DFT results

We ran LDA+U on SrPuO4 in R-3m (remark: doubtful) and found that its DOS within ~0.4 eV of E_F is 0.264 states/eV per atom and its spin polarization near E_F is 93.66 %.
When MnAlGe in I4mm is calculated with r²SCAN, the bulk elastic modulus is 169 GPa.
We ran LDA on a neutral missing palladium atom (v(Pd)) in ZrPdIn5 in P4/mmm (28-atom simulation cell) and found that its DOS within ~0.4 eV of E_F is 0.500 states/eV per atom.
When MgCu2SnTe4 in P-42m is calculated with r²SCAN+SOC (remark: doubtful: the average over energy may be far from the value at the Fermi level itself, and can even change the other way), the DOS within ~0.4 eV of E_F is 0.155 states/eV per atom.